Q: What does DFT (PBEsol) give for substitutional Li on the Zn site in zinc silicon nitride [I-42d] (site fraction 1/8)?
A: The cell spin magnetic moment is 0.994 Bohr magnetons and the largest local magnetic moment (spin contribution) is 0.109 Bohr magnetons.